Calculations on a Ga atom (bonded to 5 O at 1.92 to 2.01 Å) in amorphous InGaZnO4 quenched at 3 K/ps (no defects, quench #2) with LAK on r²SCAN geometries (remark: such values missed their lab check; a learned potential made the glass) yield a nuclear quadrupole coupling constant C_Q of ⁷¹Ga of 29.5 MHz.